non-crystalline HfO2 carrying 6.7 fluorine atoms per nm² of surface, C atom (bonded to H, N and C; one of 2 alike) of intact adsorbed pyridine, surface concentration Γ = 0.84 nm⁻²; PBEsol ΔSCF on r2SCAN+rVV10 geometries (remark: not checked against measurements; one small patch, and a learned potential made the glass; the surface is metastable, as it has a lower form); core-level C 1s binding-energy shift (relative to C bonded to H, N and C in gaseous pyridine): 0.17 eV
bare, unpassivated (0001) surface of the α polymorph of Al2O3, C atom (in CH3Al; bonded to 3 H and Al) of reacted AlHMe2 (split into CH3Al (on O), H (on Al) and CH3 (on Al)), surface concentration Γ = 0.73 nm⁻²; HSE06 ΔSCF on r2SCAN+rVV10 geometries (remark: not checked against measurements; other products may be lower); core-level C 1s binding-energy shift (relative to C bonded to 3 H and Al in gaseous AlHMe2): -1.56 eV
silicon (100) surface in the 2×1 reconstruction with one hydrogen atom bonded to each dimer atom, C atom (in C7H10Ru; bonded to H, 2 C and Ru; one of 4 alike) of the adsorbed product of the step Si-H* + Ru(EtCp)(dmpd) → Si-Ru(EtCp)* + Hdmpd (dmpd = 2,4-dimethylpentadienyl), surface concentration Γ = 0.85 nm⁻²; HSE06 ΔSCF on r2SCAN+rVV10 geometries (remark: not checked against measurements; the product may have lower forms); core-level C 1s binding-energy shift (relative to C bonded to H, 2 C and Ru in gaseous Ru(EtCp)(dmpd), 1.42, 1.43 and 2.20 Å from its heavy neighbours): -0.07 eV
amorphous SiO2 with 4.1 Si-CH3 per nm², C atom (in a molecule with no bond to the surface; bonded to 3 H and C; one of 4 alike) of intact adsorbed SiH2(NEt2)2, coverage 0.69 per nm²; HSE06 ΔSCF on r2SCAN+rVV10 geometries (remark: not checked against measurements; one small patch, and a learned potential made the glass); core-level C 1s binding-energy shift (relative to C bonded to 3 H and C in gaseous SiH2(NEt2)2): -1.09 eV
Mo(110), with half a layer of O in threefold hollows (2×1), C atom (in C2H6N; bonded to 3 H and N; one of 2 alike) of the adsorbed product of the step SiMe3(NMe2) → SiMe3* + NMe2*, coverage 0.89 per nm²; PBEsol ΔSCF on r2SCAN+rVV10 geometries (remark: not checked against measurements; the product may have lower forms); C 1s core-electron binding energy shift (ΔCEBE) from C with 3 H and one N as bonded neighbours in an isolated DMATMS molecule, adsorbate-free work function added: -0.87 eV
adsorbate-free Ru(0001), C atom (in C9H9O3Ru; bonded to 2 H, C and Ru, and to Ru of the surface) of the adsorbed product of the step Ru(dmbd)(CO)3 → C9H9O3Ru* + H* (Ru(dmbd)(CO)3 dissociates at a C-H bond of one of the diene's methyls; dmbd = 2,3-dimethylbutadiene), surface concentration Γ = 0.99 nm⁻²; PBEsol ΔSCF on r2SCAN+rVV10 geometries (remark: not checked against measurements; the product may have lower forms); core-level C 1s binding-energy shift (relative to C bonded to 2 H, C and Ru in gaseous Ru(dmbd)(CO)3, after adding the adsorbate-free surface's work function): -0.62 eV
AlN (10-10) face with all top aluminum sites singly occupied by NH2 and all top nitrogen sites singly occupied by hydrogen, C atom (in C9H24HfN3; bonded to 3 H and N; one of 3 alike) of the adsorbed product of the step N-H* + Hf(NEtMe)4 → N-Hf(NEtMe)3* + HNEtMe, surface concentration Γ = 1.08 nm⁻²; r2SCAN ΔSCF on r2SCAN+rVV10 geometries (remark: not checked against measurements; the product may have lower forms); ΔBE(C 1s) relative to C bonded to 3 H and 1 N in Hf(NEtMe)4(g): -1.50 eV; initial-state term ΔE_init of the C 1s binding-energy shift from C with 3 H and one N as nearest neighbours in Hf(NEtMe)4 vapour: -0.73 eV; C 1s final-state shift vs. C bonded to 3 H and N in TEMAHf vapor: -0.77 eV
a-InGaZnO4 (6.9 OH/nm²), C atom (bonded to 2 H, O and C) of intact adsorbed EtOH, surface concentration Γ = 0.86 nm⁻²; HSE06 ΔSCF on r2SCAN+rVV10 geometries (remark: not checked against measurements; one small patch, and a learned potential made the glass; the surface is metastable, as it has a lower form); core-level C 1s binding-energy shift (relative to C bonded to 2 H, O and C in gaseous EtOH): -1.15 eV
adsorbate-free Ir(111), C atom (bonded to 3 H and C; one of 2 alike) of intact adsorbed AlMe2(OiPr), surface concentration Γ = 0.98 nm⁻²; r2SCAN ΔSCF on r2SCAN+rVV10 geometries (remark: not checked against measurements; partly dissociated, with a bond stretched by over 18%); core-level C 1s binding-energy shift (relative to C bonded to 3 H and C in gaseous AlMe2(OiPr), after adding the adsorbate-free surface's work function): -0.42 eV; initial-state part of the C 1s shift (relative to C bonded to 3 H and C in gaseous AlMe2(OiPr), after adding the adsorbate-free surface's work function): 1.36 eV; final-state (screening) part of the C 1s shift (relative to C bonded to 3 H and C in gaseous AlMe2(OiPr), after adding the adsorbate-free surface's work function): -1.78 eV
model 3 of a 4H-SiC slab with SiO2-covered polar surfaces, C atom (bonded to 3 Si at 1.88 Å; 0.0 Å from the defect's centre; 0.4 Å into the amorphous SiO2 from the interface at the Si face (0001) of 4H-SiC) at a C dangling bond (backed by three Si, a C adatom on the hollow site) (charge -1; 0.4 Å into the amorphous SiO2 from the interface at the Si face (0001) of 4H-SiC) in a stack; r2SCAN ΔSCF on HSE06 geometries (remark: atoms' shifts narrowly missed their lab check; one small model of the interface); C 1s binding energy shift with respect to the same atom without the defect: -1.96 eV